DFT results

Compound & Theory & Remark & Result \\
\hline
I41/amd Sn(101) on P213 PtAl(111) & r2SCAN+rVV10 & - & ideal work of separation 2.46 J m-2; shortest interatomic distance across the interface 2.63 Å \\
Ti2C(100) [Fd-3m] with a TiB2(10-12) [P6/mmm] overlayer & r2SCAN+rVV10 & - & ideal work of separation 4.69 J m-2; shortest interatomic distance across the interface 2.05 Å; work function of the film minus that of the substrate 1.27 eV \\
Pmmn Ag3Sn(100) on Fd-3m ZnGa2O4(111) & r2SCAN+rVV10 & this method failed a lab check: work of separation & ideal work of separation 1.89 J m-2 \\
Sm(0001) [P6_3/mmc] with a Cr3Si(111) [Pm-3n] overlayer & r2SCAN+rVV10 & - & ideal work of separation 3.61 J m-2; shortest interatomic distance across the interface 2.77 Å; work function of the film minus that of the substrate 1.29 eV \\